Calculated properties

With r2SCAN with semicore states, we obtain for a Ga atom (bonded to 4 O at 1.81 to 1.92 Å) (the higher in coupling of 2 such) in amorphous oxide with a metal composition of In:Ga:Zn = 1:3:2 (pristine structure from quench run 5) (remark: such values missed their lab check; a learned potential made the glass) a quadrupole coupling C_Q of ⁷¹Ga of 20.8 MHz.
With HSE06 on r2SCAN geometries, we obtain for a Zn atom (with a share of the trapped electrons; neighbours O at 1.95, 1.96 and 2.37 Å; nearest metal Zn at 2.58 Å; 3.72 Å from the defect) at an O vacancy holding one H (charge -1; as H on metal; the missing O was bonded to 2 Ga and 2 Zn; nearest metals Ga at 1.8 Å, Ga at 2.2 Å, Zn at 2.4 Å, Zn at 2.6 Å and Zn at 2.9 Å) in amorphous oxide with a metal composition of In:Ga:Zn = 1:3:6 (remark: such values missed their lab check; a learned potential made the glass; metals trap two of the electrons, and in HSE06 such forms are almost never as stable as charge +1) a quadrupole coupling C_Q of ⁶⁷Zn of 30.2 MHz and a field-gradient asymmetry η of 0.28.
With r2SCAN, we obtain for selenium on the oxygen site in α-Al2O3 [No. 167] (M_tot = 1 μ_B at q = +5, M_tot = 0 μ_B at q = +4) (remark: it has rearranged away from the named sites; an unsure charge correction; this method missed its lab check) a transition level above valence band (+5/+4) of 0.37 eV and a transition level below conduction band (+5/+4) of 6.78 eV.
With PBE0-D3(BJ), we obtain for the gas-phase reaction Ti(CH3)Cl3 → Ti(CH3)Cl2 + Cl (remark: not checked against measurements) a reaction enthalpy at 298 K of 405.6 kJ/mol and a reaction entropy at 298 K and 1 bar of 151 J/(mol K).
With ωB97M-V//ωB97X-D3(BJ), we obtain for gaseous La(iPrCp)2⁻ (singlet, anion of: bis(isopropylcyclopentadienyl)lanthanum) (remark: a ground state's spin is unsure; spin-contaminated) an electronic energy of the triplet relative to the singlet of 0.11 eV.
Calculations on a 5-layer stack of WSe2 in AbA BcB AbA CaC AbA stacking (sites lettered from the bottom, anions in capitals) with LDA (remark: not checked against measurements) yield a mean electrostatic potential at layer 2's atoms minus layer 1's (from the bottom) of -49.5 mV, a mean electrostatic potential at layer 3's atoms minus layer 2's (from the bottom) of 62.7 mV, a mean electrostatic potential at layer 4's atoms minus layer 3's (from the bottom) of 63.8 mV and a mean electrostatic potential at layer 5's atoms minus layer 4's (from the bottom) of -76.1 mV.
Calculations on CO adsorbed on amorphous Si3N4 with 4.3 NH2 and 4.3 NH per nm² (coverage 0.86 per nm², reacted: its C on 1 N and 1 Si, inserted into a surface bond, and in the surface 1 Si-N bond opened) with HSE06-D3//r2SCAN+rVV10 (remark: not checked against measurements; one small patch, and a learned potential made the glass; the surface is metastable, as it has a lower form; other products may be lower) yield a reactive adsorption energy from the gas (negative if exothermic) of -0.99 eV.
Calculations on the aqueous cleavage of the Sn-O bond of Sn(OH)3-OSn(OH)2CH3 (a cluster model of a tin-oxo resist) by HF with H3O⁺ (extra explicit H2O: 3, etchant: 1 mol/L, preassociated, pathway: metal binds incoming ligand first) with PBE0-D3(BJ)/SMD//B3LYP-D4 (remark: this method missed its lab check; includes the metal's uptake of water; the metal may hold too few waters; forms with a further bridge, which can be much lower, were left out) yield a Gibbs energy of the product complex relative to the separated reactants (25 °C) of -69.7 kJ/mol.
Calculations on vacancy-compensated Sb-doped Pca2₁ Hf0.5Zr0.5O2, Sb on 18.8% of cation sites and vacancies on 4.69% of O sites (stress-free, single Hf13Zr13Sb6O61 special quasirandom structure, collective polarization reversal through the nonpolar tetragonal intermediate) with HSE06 on r2SCAN+rVV10 geometries (remark: not checked against measurements; the tetragonal structure is distorted; the reversed state isn't stable) yield a barrier to reach the tetragonal phase of 45.5 meV per formula unit.
Calculations on a C atom (in C2H6N; bonded to 3 H and N; one of 2 alike) of the adsorbed product of the step Ti(NMe2)4 → Ti(NMe2)3* + NMe2* on uncovered (110) face of molybdenum (surface concentration Γ = 0.89 nm⁻²) with r2SCAN on r2SCAN+rVV10 geometries (remark: the product may have lower forms) yield a Bader charge of C (ground state) of 0.31 e, a Bader charge of C (with the core hole, counting its charge) of -0.77 e, an adsorbate's gain of Bader electrons with the core hole (which overstates the charge transfer) of 0.58 and a range of the initial-state C 1s shifts over the like atoms (highest less lowest) of 0.24 eV.
Calculations on carbon on the boron site neighboring a boron vacancy defect in BN [No. 216] (charge -2, atom: N with 3 B at 1.46 Å, 1.7 Å from the defect) with r2SCAN ΔSCF (remark: such values missed their lab check) yield a core-level N 1s binding-energy shift (relative to the perfect crystal) of -3.71 eV, an initial-state part of the N 1s shift (relative to the perfect crystal) of -3.92 eV and a final-state (screening) part of the N 1s shift (relative to the perfect crystal) of 0.21 eV.
Calculations on MgAl2 [No. 141] (no grain boundaries, completely diffuse surface scattering, orientation average) with RPBE + a Boltzmann size-effect model (remark: not checked against measurements; its bulk resistivity comes from a calculation that missed its lab check) yield a thin-film resistivity at 295 K (5 nm thick) of 13.7 μΩ cm, a thin-film resistivity at 295 K (10 nm thick) of 10.2 μΩ cm, a thin-film resistivity at 295 K (20 nm thick) of 8.32 μΩ cm and a thin-film resistivity at 295 K (50 nm thick) of 7.18 μΩ cm.
With ωB97M-V//ωB97X-D3(BJ), we obtain for gaseous SeHCl (name: chlorohydridoselenium) a Se 4p share of the orbital emptied by vertical ionization of 79 %, a Cl 3p share of the orbital emptied by vertical ionization of 20 % and a root-mean-square radius of the orbital emptied by vertical ionization of 1.6 Å.
Calculations on the reaction [C6H5N]H* + HfCp2Cl2 → [C6H5N]Hf(C5H5)2Cl* + HCl (HfCp2Cl2 = dichlorobis(cyclopentadienyl)hafnium) at a full inhibitor layer of aniline (bound by aniline → C6H6N* + ½ H2; 2.0 per nm²) on bare W(110) (1.48 nm² cell, gas at 10 Pa) with transition-state theory on optB88-vdW//r2SCAN+rVV10 (remark: not checked against measurements; from a constrained structure, not a true saddle; with estimated vibrations) yield a log10 of the net rate per site in s⁻¹, ignoring competing reactions (150 °C) of -0.6, a log10 of the net rate per site in s⁻¹, ignoring competing reactions (250 °C) of -0.8 and a log10 of the net rate per site in s⁻¹, ignoring competing reactions (350 °C) of -0.9.
With rev-vdW-DF2, we obtain for the reaction Ru(PhEt)* + O* → Ru* + cyclo[C(CH2CH3)(O)CHCHCHCHCH]* on Ru(0001) (PhEt: ethylbenzene) (remark: this method puts whole depositions too far uphill) a reaction energy (each species adsorbed separately) of 0.99 eV.
With LAK + Boltzmann transport, we obtain for Si-terminated C54 TiSi2(010) with one adsorbed O atom per cell (cut with its top layer 0.72 Å above the next (Ti) layer, 163 Å² surface cell, with a the shortest axis and c the longest) (remark: the same calculation in r2SCAN missed its lab check on pure metals; the bare face reconstructs in this cell) a diffuseness 1 - p of electron scattering (share of drift momentum lost, 0 if specular) of 0.626, an added resistivity times thickness per surface of a thick film (averaged over current directions) of 12.12 μΩ cm nm, an added resistivity times thickness per surface of a thick film (current along [100]) of 9.80 μΩ cm nm, an added resistivity times thickness per surface of a thick film (current along [001]) of 14.58 μΩ cm nm, a diffuse-scattering cross-section per defect of 29.3 Å² and a rise in resistivity times thickness over the clean surface's, scaled to one defect per nm² of 5.68 μΩ cm nm.
Calculations on the tungsten interstitial in 4H-SiC (4H phase, charge q = 0) with r2SCAN yield an on-site force constant of W (softest direction) of 26.4 eV/Å², an on-site force constant of W (intermediate direction) of 52.5 eV/Å² and an on-site force constant of W (stiffest direction) of 52.5 eV/Å².
With HSE06, we obtain for phosphorus on the silicon site neighboring a silicon vacancy defect in zinc-blende SiGe (an ordered alloy, charge 0, spin 1/2, about C1 symmetry, nucleus: Ge with 1 P at 2.44 Å and 2 Si at 2.48 to 2.49 Å, 3.48 Å from the atom with the most spin) (remark: the ground state is unsure) a net spin on the atom (in its Voronoi cell) of 0.035 electrons, a net s spin on the atom (in its PAW sphere) of 0.014 electrons, a net p spin on the atom (in its PAW sphere) of 0.008 electrons and a net d spin on the atom (in its PAW sphere) of 0.002 electrons.
Calculations on the (10-14) twin boundary in WC-type MoP with PBEsol (remark: not checked against measurements; a lower structure may exist) yield a grain boundary energy of 1.655 J/m².
Calculations on an O atom (bonded to H and C, and to Co of the surface) of intact adsorbed MeOH on bare Co(0001) (coverage 1.19 per nm²) with PBEsol ΔSCF on r2SCAN+rVV10 geometries (remark: not checked against measurements) yield a core-level O 1s binding-energy shift (relative to O bonded to H and C in gaseous MeOH, after adding the adsorbate-free surface's work function) of -0.96 eV.
With HISS, we obtain for an oxygen vacancy defect in α-quartz SiO2 (M_tot = 0 μ_B at q = +2, M_tot = 1 μ_B at q = +1) (remark: one charge is never the lowest (negative U); this method missed its lab check) a transition level above valence band (+2/+1) of 4.01 eV and a transition level below conduction band (+2/+1) of 4.96 eV.
With r2SCAN, we obtain for tungsten on the cobalt site in CoSi2 [No. 225] (element-rich limits at μ_i = μ_i(pure element) or where a vacancy formation energy reaches zero, other compounds neglected) (remark: not checked against measurements) a solution energy (Co-rich, W from bulk W) of 3.24 eV and a solution energy (Si-rich, W from bulk W) of 2.01 eV.
Calculations on tetrakis(dimethylamido)hafnium adsorbed on a full inhibitor layer of pyrrole (bound by pyrrole + OH* → C4H4N* + H2O; 3.3 per nm²) on a-HfO2 with an OH site density of 6.7 sites/nm² (surface cell area 1.19 nm²) with HSE06-D3(BJ)//r2SCAN+rVV10 (remark: not checked against measurements; one patch of a glass that a learned potential made) yield a molecular adsorption energy (negative if bound) of -1.10 eV.
Calculations on an O atom (bonded to 3 Ga; 2.23 Å from the defect) at an O vacancy holding one H (charge +1; as H on metal; the missing O was bonded to 3 Ga; nearest metals Ga at 2.0 Å, Ga at 2.2 Å, Ga at 2.7 Å, Ga at 3.0 Å and Ga at 3.3 Å) in amorphous In-Ga-O with In:Ga = 1:5 with r2SCAN (remark: not checked against measurements; a learned potential made the glass; includes a lasting rearrangement of the glass; without the cell's charged background, about 0.2 eV higher per unit of positive charge; with the core hole its sign may differ) yield an initial-state O 1s binding-energy shift (relative to its element's mean in the defect-free film) of 0.72 eV and an initial-state O 1s binding-energy shift (relative to the same atom without the defect) of 0.66 eV.